Ca3Hg (Pnma): calculated and measured properties

Formation energy: experiment: -118 kJ/mol, or -0.307 eV/atom (formation enthalpy, 298 K, Knudsen effusion mass spectrometry) | calculated: r²SCAN -0.347 eV/atom; r²SCAN+rVV10 -0.342 eV/atom; GGA-PBE -0.313 eV/atom